Compound & Space group & Case & Method & Result \\
\hline
Ba0.5Sr0.5MoO4 & I41/a & random alloy & DFT (r2SCAN) & mixing enthalpy ΔH$_{mix}$ 6.7 meV atom⁻¹; Ω (regular solution model) 0.162 eV per shared site; density 4.81 g/cm3; relative volume of mixing ΔV$_{mix}$/V$_{Vegard}$ 0.1 % \\
Cu$_2$Cd$_{0.5}$Fe$_{0.5}$GeSe$_4$ & I$\bar{4}$2m, tetragonal & random alloy & DFT (r2SCAN) & mixing enthalpy ΔH$_{mix}$ 2.4 meV atom⁻¹; Ω (regular solution model) 0.077 eV per shared site; net magnetic spin moment μ$_{spin}$ 0.00 μ_B/atom; density 5.57 g/cm3; relative volume of mixing ΔV$_{mix}$/V$_{Vegard}$ -0.1 % \\
Ba$_2$VAsO$_7$ & P$\bar{1}$, triclinic & random alloy & DFT (r2SCAN) & mixing enthalpy ΔH$_{mix}$ -1.1 meV atom⁻¹; Ω (regular solution model) -0.025 eV per shared site; density 4.68 g/cm3; relative volume of mixing ΔV$_{mix}$/V$_{Vegard}$ 0.1 % \\
AlNb$_{0.35}$Ta$_{0.65}$O$_4$ & C2/m, monoclinic & random alloy & DFT (r2SCAN) & mixing enthalpy ΔH$_{mix}$ 0.3 meV atom⁻¹; Ω (regular solution model) 0.007 eV per shared site; density 5.68 g/cm3; relative volume of mixing ΔV$_{mix}$/V$_{Vegard}$ 0.0 % \\
MnPt$_{0.25}$Ir$_{0.75}$ & P4/mmm, tetragonal & random alloy & DFT (r2SCAN) & mixing enthalpy ΔH$_{mix}$ 27.4 meV atom⁻¹; Ω (regular solution model) 0.292 eV per shared site; net magnetic spin moment μ$_{spin}$ 0.00 μ_B/atom; density 14.87 g/cm3; relative volume of mixing ΔV$_{mix}$/V$_{Vegard}$ 0.1 % \\
Lu$_{0.875}$Sc$_{0.125}$VO$_4$ & I4$_1$/amd, tetragonal & random alloy & DFT (r2SCAN) & mixing enthalpy ΔH$_{mix}$ 1.9 meV atom⁻¹; Ω (regular solution model) 0.106 eV per shared site; density 6.00 g/cm3; relative volume of mixing ΔV$_{mix}$/V$_{Vegard}$ 0.0 % \\
RuSi$_{0.109}$Ge$_{0.891}$ & P2$_1$3, cubic & random alloy & DFT (r2SCAN) & mixing enthalpy ΔH$_{mix}$ 4.4 meV atom⁻¹; Ω (regular solution model) 0.090 eV per shared site; density 9.90 g/cm3; relative volume of mixing ΔV$_{mix}$/V$_{Vegard}$ 0.0 % \\
Co$_{0.733}$Fe$_{0.267}$Al & Pm$\bar{3}$m, cubic & random alloy & DFT (r2SCAN) & mixing enthalpy ΔH$_{mix}$ 9.6 meV atom⁻¹; Ω (regular solution model) 0.099 eV per shared site; density 6.23 g/cm3; relative volume of mixing ΔV$_{mix}$/V$_{Vegard}$ -3.2 % \\